Calculated properties

| Formula | Space group | System | Theory | Remark | Result |
|---|---|---|---|---|---|
| ZnO | - | interstitial sodium atom (Na<sub>i</sub>), charge +1, no free-carrier scattering, 1e20 defects/cm³, averaged over directions | r2SCAN + T-matrix and Boltzmann transport | this method missed its lab check on dopants that give free carriers; the defect's scattering is probably a little low | lattice thermal conductivity at 300 K with a boundary scattering length of 20 nm 8.62 W m-1 K-1; lattice thermal conductivity at 300 K with a boundary scattering length of 100 nm 15.2 W m-1 K-1; lattice thermal conductivity at 300 K with a boundary scattering length of 1000 nm 24.3 W m-1 K-1 |
| wurtzite GaN | P63mc | Pb on Ga's site, charge -1, no free-carrier scattering, 1e20 defects/cm³ | r2SCAN + T-matrix and Boltzmann transport | this method missed its lab check on dopants that give free carriers; the defect's scattering is probably a little low | in-plane (⊥ c) lattice thermal conductivity at 300 K 75.6 W m-1 K-1; phonon thermal conductivity parallel to the c-axis at T = 300 K 73.7 W m-1 K-1 |
| 3C-SiC | F-43m | interstitial Cr, charge +1, 5 unpaired electrons, no free-carrier scattering | PBEsol (partly with r2SCAN force constants) + T-matrix and Boltzmann transport | the same calculation in r2SCAN missed its lab check on dopants that give free carriers; the defect's scattering is probably a little low; leaves out scattering by the defect's spin or reorientation; may not be converged in the phonon mesh | 300 K lattice thermal conductivity at a defect density of 1E17 cm-3 481 W m-1 K-1; k<sub>L</sub> (300 K, defect conc. 1e18 cm⁻³) 469 W m-1 K-1; lattice heat conductivity for 1 × 10¹⁹ defects per cubic centimeter at 300 K 387 W m-1 K-1; phonon thermal conductivity at 300 K and a defect density of 1 × 10²⁰ cm⁻³ 207 W m-1 K-1 |
| GaSb | - | substitutional oxygen on the antimony site (O<sub>Sb</sub>), charge -1, O relaxed off the site, no free-carrier scattering | PBEsol (partly with r2SCAN force constants) + T-matrix and Boltzmann transport | the same calculation in r2SCAN missed its lab check on dopants that give free carriers; the defect's scattering is probably a little low; from a small supercell, whose images affect the defect strongly; the host's gap nearly or wholly closes in this functional; sensitive to a small gap between the defect's levels | 300 K lattice thermal conductivity at a defect density of 1E17 cm-3 29.7 W m-1 K-1; k<sub>L</sub> (300 K, defect conc. 1e18 cm⁻³) 28.1 W m-1 K-1; lattice heat conductivity for 1 × 10¹⁹ defects per cubic centimeter at 300 K 20.8 W m-1 K-1; phonon thermal conductivity at 300 K and a defect density of 1 × 10²⁰ cm⁻³ 9.65 W m-1 K-1; lattice part of the thermal conductivity at 300 K with 1 × 10²¹ defects per cm³ 3.20 W m-1 K-1 |
| α-Al<sub>2</sub>O<sub>3</sub> | R-3c | interstitial carbon atom (C<sub>i</sub>), charge -2, no free-carrier scattering, 1e20 defects/cm³, averaged over directions | PBEsol (partly with r2SCAN force constants) + T-matrix and Boltzmann transport | the same calculation in r2SCAN missed its lab check on dopants that give free carriers; the defect's scattering is probably a little low | lattice thermal conductivity at 300 K with a boundary scattering length of 20 nm 9.90 W m-1 K-1; lattice thermal conductivity at 300 K with a boundary scattering length of 100 nm 14.9 W m-1 K-1; lattice thermal conductivity at 300 K with a boundary scattering length of 1000 nm 21.2 W m-1 K-1 |
| alpha-Ga<sub>2</sub>O<sub>3</sub> | - | substitutional arsenic on the oxygen site (As<sub>O</sub>), charge +5, As relaxed off the site, like an interstitial beside a vacancy, no free-carrier scattering, averaged over directions | r2SCAN + T-matrix and Boltzmann transport | this method missed its lab check on dopants that give free carriers; the defect's scattering is probably a little low; rough, as a distortion around the defect is nearly unstable | 300 K lattice thermal conductivity at a defect density of 1E17 cm-3 16.3 W m-1 K-1; k<sub>L</sub> (300 K, defect conc. 1e18 cm⁻³) 16.1 W m-1 K-1; lattice heat conductivity for 1 × 10¹⁹ defects per cubic centimeter at 300 K 14.5 W m-1 K-1; phonon thermal conductivity at 300 K and a defect density of 1 × 10²⁰ cm⁻³ 8.89 W m-1 K-1 |
| AlN | - | substitutional titanium on the aluminum site (Ti<sub>Al</sub>), charge -1, 2 unpaired electrons, no free-carrier scattering, 1e20 defects/cm³, averaged over directions | r2SCAN + T-matrix and Boltzmann transport | this method missed its lab check on dopants that give free carriers; the defect's scattering is probably a little low; leaves out scattering by the defect's spin or reorientation | κ<sub>lat</sub> at 300 K with the defect modeled as a pure force-constant perturbation 184 W m-1 K-1 |
| zinc-blende GeSi | - | Er on Ge's site, ordered model, charge +1, Er relaxed off the site, no free-carrier scattering, 1e20 defects/cm³ | r2SCAN + T-matrix and Boltzmann transport | this method missed its lab check on dopants that give free carriers; the real, disordered material conducts heat much less well; sensitive to a small gap between the defect's levels | lattice thermal conductivity at 300 K with defect scattering from the mass difference only 53.5 W m-1 K-1; κ<sub>lat</sub> at 300 K with the defect modeled as a pure force-constant perturbation 34.9 W m-1 K-1 |
| zinc-blende ZnSe | F-43m | Sb on Se's site, charge -1, no free-carrier scattering, 1e20 defects/cm³ | r2SCAN + T-matrix and Boltzmann transport | this method missed its lab check on dopants that give free carriers; the defect's scattering is probably a little low; the change in the bonds probably reaches beyond the atoms calculated | κ<sub>lat</sub> at 300 K with the defect modeled as a pure force-constant perturbation 16.5 W m-1 K-1 |